Calculated properties

trigonal AlBNP(11-20) surface (No. 156), 9.5 Å thick film; DFT (PBE); theoretical minimum direct band gap 1.610 eV
YBr3 (C2/m); DFT-LDA; theoretical minimum direct band gap 3.369 eV
trigonal SnO$_{2}$ (stannic oxide) (No. 154); DFT (r2SCAN); theoretical minimum direct band gap 2.405 eV [experimental value: SnO2 (rutile, P42/mnm): band gap = 3.5 eV]
In3Ga3S2Se4 (Cm); HSE06@PBE; theoretical minimum direct band gap 1.212 eV